{"formula": "Nb₂CN", "sg": "R-3m", "xc": "LDA", "a [Å]": 3.113, "lattice constant c [Å]": 15.25}
{"formula": "TaMoS₂Te₂", "sg": "P-6m2", "case": "neutral O interstitial defect (Oᵢ), periodic cell with 24 atoms", "xc": "PBE+D3(BJ)", "remark": "doubtful", "D(E) averaged from about 0.4 eV below to about 0.4 eV above EF [states/eV per atom]": 0.308}
{"formula": "ScTiN₂", "sg": "P4/mmm", "case": "Pb incorporated on the Sc sublattice (Pb_{Sc}), 1/8 substitution", "xc": "optB88-vdW", "D(E) averaged from about 0.4 eV below to about 0.4 eV above EF [states/eV per atom]": 0.337}
{"formula": "HgMg4Te5", "sg": "I-4", "case": "(100) surface, 5.1 Å film", "xc": "PBEsol", "surface formation energy [J m-2]": 0.46}